Calculated properties

Task: estimate the r2SCAN+rVV10 result for an O atom (in C3H9HfNO; bonded to H and Hf) of the adsorbed product of the step (O)2Hf(NEtMe)2* + H2O → (O)2Hf(NEtMe)(OH)* + HNEtMe (earlier: Hf(NEtMe)4 binds at O-H and loses NEtMe as HNEtMe, then the grafted group loses NEtMe as HNEtMe to another O-H) on amorphous SiO2 with 4.1 OH per nm² (coverage 0.69 per nm²) (remark: one small patch, and a learned potential made the glass; the surface is metastable, as it has a lower form; the product may have lower forms).
Answer: O-H bond distance 0.95 Å, O-Hf bond distance 1.92 Å and perpendicular height above the outermost heavy atom of the adsorbate-free substrate 2.1 Å